Calculated properties

trigonal LaYGa2O6 [P3m1] was studied in HSE06 hybrid DFT, where its computed Eg^dir equals 2.675 eV.
monoclinic Cd4SSe2Te [Pm] was studied in PW91, where its computed Eg^dir equals 0.183 eV.